Computed values

compound & case & theory & remark & ΔE relative to AbA BcB stacking [meV per unit cell] & vdW gap d_vdW (atomic plane to atomic plane) [Å] \\
\hline
parallel bilayer of H-MoTe2 in AbA AbA stacking & biaxial strain ε = -2%, site order: bottom to top, uppercase = anion & optB86b-vdW & not checked against measurements; sensitive to the choice of valence shells & 82.54 & 4.172 \\
bilayer WSe2 (0° twist, halfway between AbA BcB and AbA CaC) & biaxial strain ε = +2%, site order: bottom to top, uppercase = anion & r²SCAN+rVV10 & not checked against measurements & 15.73 & 3.360 \\